monoclinic Bi₂STeI₂ (Pm, no. 6) by HISS+SOC -> calculated band gap 1.0 eV
tetragonal FeNi₅Ga₂(1 0 0) surface (I4/mmm, no. 139), 5.5 Å thick layer by DFT-HSE06 -> calculated band gap 0.0 eV
tetragonal Ag₃Cu₇(1 1 0) surface (P4/mmm, no. 123), 6.0 Å thick layer by DFT-r2SCAN -> calculated band gap 0.0 eV
MnCuGa, (112̄0) slab, ≈8 Å thick, Cu → Ag substitution at the outermost Cu sites by HISS -> calculated band gap 0.0 eV